Simulation summary

Q: What does DFT-PBEsol give for HfSiO4 [I41/amd] (+1% biaxial strain in the (100) plane)?
A: The energy relative to the unstrained cell is 3.592 meV/atom and the mean in-plane stress, positive in tension is 5.240 GPa.

Q: What does PET-OMAD-S (machine-learned potential) give for IrIn6 [P4/mmm]?
A: The elastic constant C44 is 10.13 GPa, the Poisson's ratio (Hill average) is 0.379, the longitudinal speed of sound in a polycrystal is 3.069 km/s, the transverse speed of sound in a polycrystal is 1.356 km/s and the elastic Debye temperature is 159.1 K.